DFT results

At the r²SCAN level, the Ti interstitial in zinc-blende InP (space group F$\bar{4}$3m, #216) (ground-state configuration along the migration path) (remark: this method missed its lab check) shows a triply degenerate eigenvalue of the elastic dipole tensor (q = +4, E$_{F}$ = E$_{v}$, > 0 for dilatation of the crystal) of 12.9 eV.